DFT results

Formula & Space group & Case & Theory & Remark & Result \\
\hline
Mg₄CdO₅ & I4̄m2, tetragonal & biaxially strained by +0.8% in the (001) plane & DFT-PBEsol & doubtful & hole eff. mass (directional harmonic avg.) 1.446 m_0 \\
SnTe & - & nanosheet & DFT (LDA) & doubtful & hole eff. mass (directional harmonic avg.) 0.040 m_0 \\
Sr2SnS4 & Ama2 & +2% uniaxial strain along [100], other dimensions held & DFT (r2SCAN) & - & hole eff. mass (directional harmonic avg.) 1.317 m_0; energy difference ΔE with respect to the unstrained lattice 1.639 meV/atom; applied uniaxial stress (σ > 0 for tension) 1.026 GPa \\
Zn₄CdSe₅ & I4̄m2, tetragonal & - & PBE+D3 & - & hole eff. mass (directional harmonic avg.) 0.203 m_0 \\
Sn₃SiO₈ & C2, monoclinic & - & DFT (LDA) & - & hole eff. mass (directional harmonic avg.) 2.185 m_0 \\
Be₄I₅Br₃ & P1, triclinic & (001) in-plane biaxial strain of -1.5%, no out-of-plane cell relaxation & r2SCAN+D3(BJ) & - & hole eff. mass (directional harmonic avg.) 2.622 m_0; energy difference ΔE with respect to the unstrained lattice 1.172 meV/atom; mean in-plane normal stress in the tension-positive convention -0.369 GPa \\
GaBO2S & Ima2 & +3.6% shear strain between [010] and [001] & AM05 & doubtful & hole eff. mass (directional harmonic avg.) 2.867 m_0 \\
AlGa₅As₆ & P3m1, trigonal & - & PW91 & - & hole eff. mass (directional harmonic avg.) 0.104 m_0 \\
SnBr₄ & P2₁/c, monoclinic & strained +0.75% in shear between [010] and [001] & r2SCAN+D3(BJ) & doubtful & hole eff. mass (directional harmonic avg.) 1.431 m_0 \\
AlSc₂YN₄ & Cm, monoclinic & (100) in-plane biaxial strain of +1.5%, no out-of-plane cell relaxation & DFT (r2SCAN) & - & hole eff. mass (directional harmonic avg.) 0.474 m_0; energy difference ΔE with respect to the unstrained lattice 7.110 meV/atom; mean in-plane normal stress in the tension-positive convention 6.652 GPa \\
MgInAlO4 & Imma & +1% uniaxial strain along [001] & DFT-PBEsol & - & hole eff. mass (directional harmonic avg.) 1.438 m_0; energy difference ΔE with respect to the unstrained lattice 0.500 meV/atom; applied uniaxial stress (σ > 0 for tension) 1.542 GPa \\
Zn₃MgO₄ & Cm, monoclinic & biaxially strained by -4.5% in the (100) plane & DFT-PBE & - & hole eff. mass (directional harmonic avg.) 0.726 m_0; mean in-plane normal stress in the tension-positive convention -10.26 GPa \\